Formula & Symmetry & System & Method & Remark & Result \\
\hline
Bi1 Cu2 O2 S2 Y1 & P4mm, tetragonal & (100) face, top layer BiCuOS, then YCuOS, from the bulk band edges & HSE06 & - & valence band maximum below the vacuum level 5.06 eV \\
double perovskite Ba$_{2}$MgTeO$_{6}$ & - & (111) face, top layer a half-occupied layer of Mg, then BaO$_{3}$ & r²SCAN & - & height of occupied surface states above the valence-band maximum (VBM) 0.17 eV; mean in-plane tensile surface stress -0.9 N/m \\
Ag3 Fe1 O8 V2 & C2/c, monoclinic & (001) face, top layer a half-occupied layer of Ag, then O, from the bulk band edges & HSE06 & - & EA 3.66 eV \\
alpha-quartz GeO2 & P3121 & Ge vacancy & r²SCAN & v_Ge can rearrange into a lower defect & metastable (0/-) defect level above the top of the valence band 2.69 eV; metastable (-/2-) defect level above the top of the valence band 2.38 eV; metastable (2-/3-) defect level above the top of the valence band 3.89 eV \\
Ge2 Mg1 Na4 Se6 & C2, monoclinic & (001) face, top layer a half-occupied layer of Na, then Se & r²SCAN & - & calculated forbidden gap width at the crystal surface 2.34 eV \\
As2 O4 Sr1 & C2, monoclinic & (40-1) face, top layer As, then O, O, O, As, Sr, O and As, from the bulk band edges & HSE06 & - & valence band maximum below the vacuum level 6.72 eV \\
fergusonite yttrium orthotantalate & C2/c, monoclinic & Zr dopant on an Y site & r²SCAN with HSE06 band edges & - & ZPL energy for hole capture by the 0 charge state 4.72 eV; Franck–Condon shift for hole capture at charge 0 0.80 eV; average phonon energy ⟨ħω⟩ for hole trapping at a defect of charge 0 72 meV; lower-bound estimate of the Huang–Rhys parameter S for hole trapping in charge state 0 11.2; classical hole capture barrier from the configuration coordinate diagram (initial charge 0) 4.77 eV; E$_{em}$ (radiative h⁺ capture, initial charge 0) 3.92 eV \\
Ca2MnSbO6 & P21/m & Ca migration by the vacancy mechanism, charge: 2, path: the easiest & r²SCAN+U on a learned potential's paths & - & activation barrier for hopping 2.48 eV \\